Calculated properties

a (010)-oriented Ca3MnO4 surface (space group C2/m) (film thickness 5.0 Å) was studied in PBE+U (remark: doubtful: it includes the strain energy of another functional's geometry), where its surface energy σ equals 1.80 J m-2.

a (001)-oriented Ta2VC3 surface (space group Immm) (film thickness 18.5 Å) was studied in PBE (remark: doubtful: it includes the strain energy of another functional's geometry), where its surface energy σ equals 3.55 J m-2.

The (10-10) surface of Cu2InGaO4 (space group P-3m1) (8.2 Å film) was studied in PBE (remark: doubtful: it includes the strain energy of another functional's geometry), where its surface energy σ equals 0.67 J m-2.

Within PBE, a (010)-oriented TiPdSi2 surface (space group Pmn2_1) (film thickness 11.4 Å) (remark: doubtful: it includes the strain energy of another functional's geometry) is found to have a surface energy σ of 0.84 J m-2.

a (10-10)-oriented MoRe surface (space group R-3m) (film thickness 4.8 Å) was studied in PET-OMat-S (machine-learned potential), where its surface energy σ equals 2.72 J m-2.

a (010)-oriented ordered Mg0.25Cd0.75O surface (space group Cm) (film thickness 8.9 Å) was studied in r²SCAN (remark: doubtful: it includes the strain energy of another functional's geometry), where its surface energy σ equals 0.97 J m-2.

a (11-20)-oriented In2AlAs2Sb surface (space group P3m1) (film thickness 4.3 Å) was studied in PET-OMAD-S (machine-learned potential), where its surface energy σ equals 0.43 J m-2.

a (11-20)-oriented lanthanum monoiodide surface (space group P6_3/mmc) (film thickness 4.0 Å) was studied in r²SCAN+rVV10, where its surface energy σ equals 0.78 J m-2.

Within PET-OMAD-S (machine-learned potential), a (001)-oriented NbV2Si6 surface (space group C222) (film thickness 19.3 Å) is found to have a surface energy σ of 2.19 J m-2.

Within PET-OMat-S (machine-learned potential), a (110)-oriented Nb3NiZn surface (space group I4mm) (film thickness 4.7 Å) is found to have a surface energy σ of 1.69 J m-2.

a (11-20)-oriented AuCu2 surface (space group P-3m1) (film thickness 4.1 Å) was studied in LDA, where its surface energy σ equals 1.67 J m-2.

Within PBEsol, a (010)-oriented CSi2N4 surface (space group P2_1/m) (film thickness 6.9 Å) is found to have a surface energy σ of 1.85 J m-2.